Computed values

Ga2Ti3O in P4132, cubic by r2SCAN → mean density of states in a window of roughly ±0.4 eV centred on EF 0.418 states/eV per atom
Ga3PdSc4 in Pmm2, orthorhombic, neutral missing Sc atom (next to 3 Ga and 4 Pd), 32-atom host supercell by r2SCAN → mean density of states in a window of roughly ±0.4 eV centred on EF 0.706 states/eV per atom
Zn2ScGe in P4/mmm, tetragonal, neutral H interstitial, 32-atom host supercell by WC → mean density of states in a window of roughly ±0.4 eV centred on EF 0.307 states/eV per atom
Pd3IrSc2Si4 in P-4m2, tetragonal, neutral antisite Si on the Pd sublattice (5-fold site), 40-atom host supercell by HSE06 → mean density of states in a window of roughly ±0.4 eV centred on EF 0.300 states/eV per atom
IrHf2Si2 in C2/m, monoclinic, Zn substituting for Si, 1 out of 12 by HSE06 → mean density of states in a window of roughly ±0.4 eV centred on EF 0.238 states/eV per atom
Zr3Rh2PdAl3 in P-62m by r2SCAN → mean density of states in a window of roughly ±0.4 eV centred on EF 0.466 states/eV per atom, polycrystalline shear modulus in the Voigt-Reuss-Hill approximation 50.10 GPa, VRH Young's modulus 135.7 GPa, elastic stiffness c11 230.2 GPa, elastic stiffness c12 98.73 GPa, elastic stiffness c13 144.4 GPa
PdSe2 in Pa-3, cubic, Sc substituting for Pd, 1 out of 8 by PBEsol → mean density of states in a window of roughly ±0.4 eV centred on EF 0.605 states/eV per atom
Ga2ZnAuCa in Imm2, orthorhombic by PBEsol → mean density of states in a window of roughly ±0.4 eV centred on EF 0.377 states/eV per atom